## Fe₂Co₂PdPtNi₂ (space group Pmmm, No. 47), superlattice with 2/2 periodicity
PW91 results
theoretical band gap: 0.00 eV

## ZrSSe, atomically thin sheet, bilayer, 180° twist, S on top of Zr
optB88-vdW results
theoretical smallest direct gap: 0.997 eV

## GeBi₂Te₄, atomically thin sheet
DFT (r2SCAN) results
remark: doubtful
ionization energy: 4.76 eV

## FeCoPdPtB₄ (space group Pm, No. 6), superlattice with 1/1 periodicity
SevenNet-0 (machine-learned potential) results
remark: doubtful: it relaxed to a cell whose proportions differ from the given one's by over 8%
volume: 9.6 Å³/atom

## Ga₂TeSe, atomically thin sheet, parallel bilayer, Te-on-Ga stacking
HSE06@PBE results
remark: doubtful
electron affinity: 4.23 eV

## MoSTe, sheet, two layers, parallel, S over Mo
hybrid DFT (HSE06) results
theoretical band gap: 0.41 eV

## Ni₂Pd₂SiGe₃ (space group Pm, No. 6), superlattice with 2/2 periodicity
PET-OMat-S (machine-learned potential) results
volume: 14.8 Å³/atom

## In₄AsPSb₂ (space group Pm, No. 6), superlattice with 1/1 periodicity
DFT (PBEsol) results
theoretical band gap: 0.00 eV

## WSe2, sheet, two layers, parallel, Se over a hollow
rev-vdW-DF2 results
ionization energy: 5.21 eV

## Nb₆IrAu (space group P4̄m2, No. 115), superlattice with 2/2 periodicity
PET-MAD-S 1.6 (machine-learned potential) results
volume: 17.4 Å³/atom

## BiSbTe₃, atomically thin sheet, parallel bilayer, Te-on-Sb stacking
PBE+D3(BJ) results
remark: doubtful
electron affinity: 4.23 eV

## HfZrGeSiO8 (space group P2), 2 + 2 superlattice
MACE-MPA-0 (machine-learned potential) results
energy of formation: -2.98 eV/atom